Computed values

Fe2CoNi in P4/mmm; DFT-PBE; volume 11.6 Å³/atom
Ra in Im-3m, (110) surface, 17.9 Å film; PET-MAD-S 1.6 (machine-learned potential); surface energy 0.23 J/m2
ScInN2 in I41/amd; optB86b-vdW; mean electron mass 0.21 m_e
AlB2-type HfB2 in P6/mmm, neutral Hf vacancy (V_{Hf}), 24-atom supercell at +1.6% equibiaxial strain parallel to (0001), Hf-rich growth conditions; LAK; defect formation energy 5.30 eV